Sc3Cu2Ga9 (space group C2/m, monoclinic), Hf-on-Sc substitution (next to 2 Cu and 10 Ga), 1 in 6
functional: HSE06
remark: doubtful: it includes the strain energy of another functional's geometry
energy of substitution: 0.8 eV